Calculations on polar orthorhombic (Pca21) Hf0.5Zr0.5O2 with Ce on 18.8% of the cation sites (stress-free, one quasi-random Hf13Zr13Ce6O64 cell, uniform polarization reversal with oxygen crossing the cation planes, through Pbcm) with DFT-r2SCAN (remark: the same calculation in r2SCAN+rVV10 missed its lab check; real films switch at far lower fields) yield an intrinsic coercive field from the maximum slope of the switching path, forward of 14.0 MV/cm and an Ec (intrinsic, max. path slope, backward) of 13.8 MV/cm.

Calculations on Nb,N-codoped polar orthorhombic HfO2 (Pca2₁) with Nb on 6.25% of cation sites and N on 3.12% of anion sites (all stresses relaxed to zero, one SQS model Hf30Nb2O62N2, homogeneous (not domain-wall) switching with polar and spacer layers swapped) with DFT (LDA) (remark: the same calculation in r2SCAN+rVV10 missed its lab check; real films switch at far lower fields) yield an intrinsic coercive field from the maximum slope of the switching path, forward of 19.4 MV/cm and an Ec (intrinsic, max. path slope, backward) of 19.8 MV/cm.

Calculations on Hf0.5Zr0.5O2:Al (Pca2₁, 6.25% cation-site substitution, 1.56% of O sites vacant for charge balance) (biaxially strained (0%) (111) film, single Hf15Zr15Al2O63 SQS, coherent polarization reversal, O-crossing path through Pbcm (cation planes traversed)) with DFT-r2SCAN (remark: the same calculation in r2SCAN+rVV10 missed its lab check; real films switch at far lower fields) yield an intrinsic coercive field from the maximum slope of the switching path, forward of 18.3 MV/cm and an Ec (intrinsic, max. path slope, backward) of 16.1 MV/cm.

With DFT-PBEsol, we obtain for polar orthorhombic Hf0.5Zr0.5O2 with Ce substituting for 6.25% of the cations ((001) film, -2% biaxial strain, Hf15Zr15Ce2O64 SQS cell, homogeneous polarization switching via the tetragonal phase) (remark: the same calculation in r2SCAN+rVV10 missed its lab check; real films switch at far lower fields) an intrinsic coercive field from the maximum slope of the switching path, forward of 11.7 MV/cm and an Ec (intrinsic, max. path slope, backward) of 11.1 MV/cm.

With DFT (LDA), we obtain for La,F-codoped polar orthorhombic HfO2 (Pca2₁) with La on 6.25% of cation sites and F on 3.12% of anion sites (stress-free, single Hf30La2O62F2 special quasirandom structure, collective polarization reversal through the nonpolar tetragonal intermediate) (remark: the same calculation in r2SCAN+rVV10 missed its lab check; the tetragonal structure is distorted; real films switch at far lower fields) an intrinsic coercive field from the maximum slope of the switching path, forward of 15.2 MV/cm and an Ec (intrinsic, max. path slope, backward) of 15.4 MV/cm.

With DFT-PBEsol, we obtain for Nb,N-codoped polar orthorhombic HfO2 (Pca2₁) with Nb on 12.5% of cation sites and N on 6.25% of anion sites (all stresses relaxed to zero, one SQS model Hf28Nb4O60N4, homogeneous (not domain-wall) switching with polar and spacer layers swapped) (remark: the same calculation in r2SCAN+rVV10 missed its lab check; real films switch at far lower fields) an intrinsic coercive field from the maximum slope of the switching path, forward of 15.3 MV/cm and an Ec (intrinsic, max. path slope, backward) of 10.7 MV/cm.

Calculations on polar orthorhombic (Pca21) HfO2 with In on 12.5% of the cation sites and Nb on 12.5% of the cation sites (stress-free, one quasi-random Hf24In4Nb4O64 cell, uniform polarization reversal with oxygen crossing the cation planes, through Pbcm) with DFT (LDA) (remark: the same calculation in r2SCAN+rVV10 missed its lab check; real films switch at far lower fields) yield an intrinsic coercive field from the maximum slope of the switching path, forward of 18.2 MV/cm and an Ec (intrinsic, max. path slope, backward) of 16.7 MV/cm.

With DFT-PBEsol, we obtain for ZrO2:Gd (Pca2₁, 6.25% cation-site substitution, 1.56% of O sites vacant for charge balance) ((001) film, +1% biaxial strain, Zr30Gd2O63 SQS cell, homogeneous polarization switching with polar and spacer layers interchanged) (remark: the same calculation in r2SCAN+rVV10 missed its lab check; real films switch at far lower fields) an intrinsic coercive field from the maximum slope of the switching path, forward of 5.9 MV/cm and an Ec (intrinsic, max. path slope, backward) of 6.1 MV/cm.

Calculations on Pca2₁ ZrO2 with Y on 6.25% and Nb on 6.25% of the cation sites ((001) film, -2% biaxial strain, Zr28Y2Nb2O64 SQS cell, homogeneous polarization switching via the tetragonal phase) with DFT (LDA) (remark: the same calculation in r2SCAN+rVV10 missed its lab check; real films switch at far lower fields) yield an intrinsic coercive field from the maximum slope of the switching path, forward of 8.9 MV/cm and an Ec (intrinsic, max. path slope, backward) of 9.3 MV/cm.

Calculations on polar orthorhombic (Pca21) HfO2 with Al on 6.25% of the cation sites and compensating vacancies on 1.56% of the O sites ((001) film at -3% biaxial strain, one quasi-random Hf30Al2O63 cell, uniform polarization reversal through the tetragonal structure) with DFT-PBEsol (remark: the same calculation in r2SCAN+rVV10 missed its lab check; real films switch at far lower fields) yield an intrinsic coercive field from the maximum slope of the switching path, forward of 14.7 MV/cm and an Ec (intrinsic, max. path slope, backward) of 13.5 MV/cm.

With DFT-PBEsol, we obtain for Y,Ge-codoped polar orthorhombic (Pca2_1) Hf0.5Zr0.5O2 with Y on 6.25% and Ge on 3.12% of the cation sites and compensating vacancies on 1.56% of the O sites (unstressed, one Zr15Hf14Y2GeO63 SQS, uniform polarization inversion, SA-type oxygen displacement across the cation planes, Pbcm structure on the path) (remark: the same calculation in r2SCAN+rVV10 missed its lab check; real films switch at far lower fields) an intrinsic coercive field from the maximum slope of the switching path, forward of 18.8 MV/cm and an Ec (intrinsic, max. path slope, backward) of 17.9 MV/cm.

Calculations on polar orthorhombic (space group No. 29) HfO2 with Y on 6.25% of cation sites, compensating V_O on 1.56% and uncompensated V_O on 1.56% of O sites (stress-free, single Hf30Y2O62 special quasirandom structure, collective polarization reversal through the nonpolar tetragonal intermediate) with DFT-PBEsol (remark: the same calculation in r2SCAN+rVV10 missed its lab check; real films switch at far lower fields) yield an intrinsic coercive field from the maximum slope of the switching path, forward of 14.8 MV/cm and an Ec (intrinsic, max. path slope, backward) of 12.6 MV/cm.

With DFT-r2SCAN, we obtain for polar orthorhombic (Pca21) ZrO2 with Sc on 12.5% of the cation sites and Ta on 12.5% of the cation sites (stress-free, one quasi-random Zr24Sc4Ta4O64 cell, uniform polarization reversal through the tetragonal structure) (remark: the same calculation in r2SCAN+rVV10 missed its lab check; real films switch at far lower fields) an intrinsic coercive field from the maximum slope of the switching path, forward of 10.9 MV/cm and an Ec (intrinsic, max. path slope, backward) of 10.7 MV/cm.

Calculations on polar orthorhombic (Pca21) Hf0.5Zr0.5O2 with La on 6.25% of the cation sites and compensating vacancies on 1.56% of the O sites ((111) film at +1% biaxial strain, one quasi-random Hf15Zr15La2O63 cell, uniform polarization reversal with the polar and spacer layers swapping roles) with DFT-r2SCAN (remark: the same calculation in r2SCAN+rVV10 missed its lab check; real films switch at far lower fields) yield an intrinsic coercive field from the maximum slope of the switching path, forward of 9.3 MV/cm and an Ec (intrinsic, max. path slope, backward) of 5.1 MV/cm.

Calculations on Al,Ce-codoped polar orthorhombic (Pca2_1) HfO2 with Al on 6.25% and Ce on 3.12% of the cation sites and compensating vacancies on 1.56% of the O sites (all stresses relaxed to zero, one SQS model Hf29Al2CeO63, homogeneous (not domain-wall) switching with polar and spacer layers swapped) with r2SCAN+rVV10 (remark: this method missed its lab check; another path to the same state is lower; real films switch at far lower fields) yield an intrinsic coercive field from the maximum slope of the switching path, forward of 15.8 MV/cm and an Ec (intrinsic, max. path slope, backward) of 10.6 MV/cm.

With r2SCAN+rVV10, we obtain for wurtzite GaN with 12.5% Ca and 12.5% Zr on the cation sublattice (stress-free, one Ga36Ca6Zr6N48 SQS, homogeneous ferroelectric reversal along the path through the layered-hexagonal nonpolar reference) (remark: this method missed its lab check; real films switch at far lower fields) an intrinsic coercive field from the maximum slope of the switching path, forward of 24.1 MV/cm and an Ec (intrinsic, max. path slope, backward) of 24.5 MV/cm.

Calculations on polar orthorhombic (Pca21) ZrO2 with Ti on 12.5% of the cation sites (stress-free, one quasi-random Zr28Ti4O64 cell, uniform polarization reversal with the polar and spacer layers swapping roles) with DFT-r2SCAN (remark: the same calculation in r2SCAN+rVV10 missed its lab check; another path to the same state is lower; real films switch at far lower fields) yield an intrinsic coercive field from the maximum slope of the switching path, forward of 6.2 MV/cm and an Ec (intrinsic, max. path slope, backward) of 7.9 MV/cm.

With DFT (LDA), we obtain for Pca2₁ HfO2 with La on 6.25% and Nb on 6.25% of the cation sites (stress-free, single Hf28La2Nb2O64 special quasirandom structure, collective polarization reversal through the nonpolar tetragonal intermediate) (remark: the same calculation in r2SCAN+rVV10 missed its lab check; the tetragonal structure is distorted; real films switch at far lower fields) an intrinsic coercive field from the maximum slope of the switching path, forward of 13.5 MV/cm and an Ec (intrinsic, max. path slope, backward) of 14.8 MV/cm.

Calculations on HfO2:Sr (Pca2₁, 3.12% cation-site substitution, 1.56% of O sites vacant for charge balance) ((111) film, 0% biaxial strain, Hf31SrO63 SQS cell, homogeneous polarization switching via the tetragonal phase) with DFT (LDA) (remark: the same calculation in r2SCAN+rVV10 missed its lab check; the tetragonal structure is distorted; real films switch at far lower fields) yield an intrinsic coercive field from the maximum slope of the switching path, forward of 18.3 MV/cm and an Ec (intrinsic, max. path slope, backward) of 12.5 MV/cm.

Calculations on HfO2:Ni (Pca2₁, 3.12% cation-site substitution, 1.56% of O sites vacant for charge balance) (unstressed, one Hf31NiO63 SQS, uniform polarization inversion, SA-type oxygen displacement across the cation planes, Pbcm structure on the path) with DFT (LDA) (remark: the same calculation in r2SCAN+rVV10 missed its lab check; real films switch at far lower fields) yield an intrinsic coercive field from the maximum slope of the switching path, forward of 17.5 MV/cm and an Ec (intrinsic, max. path slope, backward) of 17.5 MV/cm.

With DFT-r2SCAN, we obtain for polar orthorhombic (Pca21) Hf0.5Zr0.5O2 with Ta on 3.12% of the cation sites and N on 1.56% of the anion sites (stress-free, one quasi-random Zr16Hf15TaO63N cell, uniform polarization reversal with oxygen crossing the cation planes, through Pbcm) (remark: the same calculation in r2SCAN+rVV10 missed its lab check; real films switch at far lower fields) an intrinsic coercive field from the maximum slope of the switching path, forward of 17.0 MV/cm and an Ec (intrinsic, max. path slope, backward) of 16.7 MV/cm.

With DFT (LDA), we obtain for polar orthorhombic HfO2 with Si substituting for 6.25% of the cations ((001) film, -1% biaxial strain, Hf30Si2O64 SQS cell, homogeneous polarization switching via the tetragonal phase) (remark: the same calculation in r2SCAN+rVV10 missed its lab check; the tetragonal structure is distorted; real films switch at far lower fields) an intrinsic coercive field from the maximum slope of the switching path, forward of 13.9 MV/cm and an Ec (intrinsic, max. path slope, backward) of 14.4 MV/cm.

Calculations on Pca2₁ Hf0.5Zr0.5O2 with In on 12.5% and Nb on 12.5% of the cation sites (all stresses relaxed to zero, one SQS model Hf12Zr12In4Nb4O64, homogeneous (not domain-wall) switching with polar and spacer layers swapped) with r2SCAN+rVV10 (remark: this method missed its lab check; another path to the same state is lower; real films switch at far lower fields) yield an intrinsic coercive field from the maximum slope of the switching path, forward of 10.6 MV/cm and an Ec (intrinsic, max. path slope, backward) of 11.2 MV/cm.

Calculations on polar orthorhombic ZrO2 with Ce substituting for 3.12% of the cations (stress-free, single Zr31CeO64 special quasirandom structure, collective polarization reversal through the nonpolar tetragonal intermediate) with DFT-PBEsol (remark: the same calculation in r2SCAN+rVV10 missed its lab check; real films switch at far lower fields) yield an intrinsic coercive field from the maximum slope of the switching path, forward of 9.6 MV/cm and an Ec (intrinsic, max. path slope, backward) of 9.6 MV/cm.

With DFT-r2SCAN, we obtain for HfO2:Fe (Pca2₁, 18.8% cation-site substitution, 4.69% of O sites vacant for charge balance) (unstressed, one Hf26Fe6O61 SQS, uniform polarization inversion, SA-type oxygen displacement across the cation planes, Pbcm structure on the path) (remark: the same calculation in r2SCAN+rVV10 missed its lab check; an electronic state is unsure; real films switch at far lower fields) an intrinsic coercive field from the maximum slope of the switching path, forward of 20.5 MV/cm and an Ec (intrinsic, max. path slope, backward) of 22.8 MV/cm.

Calculations on polar orthorhombic Hf0.5Zr0.5O2 (space group Pca2₁) ((001) film, -1% biaxial strain, Hf16Zr16O64 SQS cell, homogeneous polarization switching via the tetragonal phase) with DFT (LDA) (remark: the same calculation in r2SCAN+rVV10 missed its lab check; real films switch at far lower fields) yield an intrinsic coercive field from the maximum slope of the switching path, forward of 14.9 MV/cm and an Ec (intrinsic, max. path slope, backward) of 14.8 MV/cm.

Calculations on wurtzite GaN with 12.5% Zn and 12.5% Zr on the cation sublattice (stress-free, one Ga36Zn6Zr6N48 SQS, homogeneous ferroelectric reversal along the path through the layered-hexagonal nonpolar reference) with DFT (LDA) (remark: the same calculation in r2SCAN+rVV10 missed its lab check; real films switch at far lower fields) yield an intrinsic coercive field from the maximum slope of the switching path, forward of 25.6 MV/cm and an Ec (intrinsic, max. path slope, backward) of 27.0 MV/cm.

With r2SCAN+rVV10, we obtain for Hf-doped wurtzite GaN with Hf on 6.25% of cation sites and charge-compensating vacancies on 2.08% of cation sites (stress-free, one Ga44Hf3N48 SQS, homogeneous ferroelectric reversal along the path through the layered-hexagonal nonpolar reference) (remark: this method missed its lab check; real films switch at far lower fields) an intrinsic coercive field from the maximum slope of the switching path, forward of 32.1 MV/cm and an Ec (intrinsic, max. path slope, backward) of 32.1 MV/cm.

Calculations on wurtzite AlN with 25% Mg and 12.5% Ta on the cation sublattice (uniform switching path through layered-hexagonal, (0001) film, ε_biax = 0%, one quasirandom Al30Mg12Ta6N48 cell) with r2SCAN+rVV10 (remark: this method missed its lab check; real films switch at far lower fields) yield an intrinsic coercive field from the maximum slope of the switching path, forward of 21.9 MV/cm and an Ec (intrinsic, max. path slope, backward) of 20.5 MV/cm.

Calculations on polar orthorhombic Hf0.5Zr0.5O2 with Si substituting for 3.12% of the cations (all stresses relaxed to zero, one SQS model Zr16Hf15SiO64, homogeneous (not domain-wall) switching with polar and spacer layers swapped) with r2SCAN+rVV10 (remark: this method missed its lab check; another path to the same state is lower; real films switch at far lower fields) yield an intrinsic coercive field from the maximum slope of the switching path, forward of 12.3 MV/cm and an Ec (intrinsic, max. path slope, backward) of 14.2 MV/cm.

With DFT (LDA), we obtain for Y,Sc-codoped polar orthorhombic (Pca2_1) ZrO2 with Y on 3.12% and Sc on 3.12% of the cation sites and compensating vacancies on 1.56% of the O sites (stress-free, single Zr30YScO63 special quasirandom structure, collective polarization reversal through the nonpolar tetragonal intermediate) (remark: the same calculation in r2SCAN+rVV10 missed its lab check; real films switch at far lower fields) an intrinsic coercive field from the maximum slope of the switching path, forward of 8.9 MV/cm and an Ec (intrinsic, max. path slope, backward) of 8.5 MV/cm.

With DFT (LDA), we obtain for Pca2₁ Hf0.5Zr0.5O2 with Y on 12.5% and Nb on 12.5% of the cation sites (unstressed, one Hf12Zr12Y4Nb4O64 SQS, uniform polarization inversion, SA-type oxygen displacement across the cation planes, Pbcm structure on the path) (remark: the same calculation in r2SCAN+rVV10 missed its lab check; real films switch at far lower fields) an intrinsic coercive field from the maximum slope of the switching path, forward of 15.9 MV/cm and an Ec (intrinsic, max. path slope, backward) of 16.7 MV/cm.